Simulation summary

r2SCAN+rVV10 predicts that Hg₂SbPO₄I₂ (No. 6) has a conduction-band effective mass of 0.96 m₀.